AlB2-type CaGa₂ (P6/mmm) / r2SCAN / ρλ product along the least favorable axis 16.6 ×10⁻¹⁶ Ω m²
NbCo₃ (R3̄m) / r2SCAN / ρλ product along the least favorable axis 18.2 ×10⁻¹⁶ Ω m² / degree of transport spin polarisation -20 %
Mo₂AlB₂ (P4/mbm) / r2SCAN / ρλ product along the least favorable axis 15.1 ×10⁻¹⁶ Ω m²
CaMo6Se4S4 (P1) / r2SCAN / ρλ product along the least favorable axis 221 ×10⁻¹⁶ Ω m²
Eu₂UF₈ (I4/mmm) / r2SCAN+U / ρλ product along the least favorable axis 321 ×10⁻¹⁶ Ω m² / degree of transport spin polarisation 100 %
ScVC₂ (P6₃/mmc) / r2SCAN / ρλ product along the least favorable axis 21.0 ×10⁻¹⁶ Ω m²
CaAu5Al2 (Immm) / r2SCAN / ρλ product along the least favorable axis 16.2 ×10⁻¹⁶ Ω m²
BaCa4Rh (C2/c) / r2SCAN / ρλ product along the least favorable axis 49.7 ×10⁻¹⁶ Ω m² / degree of transport spin polarisation -19 %
La4IrNSe2 (P2/m) / r2SCAN+rVV10 / ρλ product along the least favorable axis 43.6 ×10⁻¹⁶ Ω m²
VAuGa (P4/nmm) / r2SCAN / ρλ product along the least favorable axis 86.3 ×10⁻¹⁶ Ω m²
Na₂AcOsO₆ (P2₁/c) / r2SCAN / ρλ product along the least favorable axis 64.2 ×10⁻¹⁶ Ω m² / degree of transport spin polarisation 98 %
Y₃Pt₄Ga₂ (C2/m) / r2SCAN / ρλ product along the least favorable axis 25.8 ×10⁻¹⁶ Ω m²
Bi₃InTe₄ (I4/mmm) / r2SCAN+rVV10 / ρλ product along the least favorable axis 16.7 ×10⁻¹⁶ Ω m²
SrCa₂Ag₄ (Immm) / r2SCAN / ρλ product along the least favorable axis 26.7 ×10⁻¹⁶ Ω m²
FrPbSb (C2/m) / r2SCAN+rVV10 / ρλ product along the least favorable axis 362 ×10⁻¹⁶ Ω m²
Ta₄Ga₂C (Pbam) / r2SCAN / ρλ product along the least favorable axis 51.3 ×10⁻¹⁶ Ω m²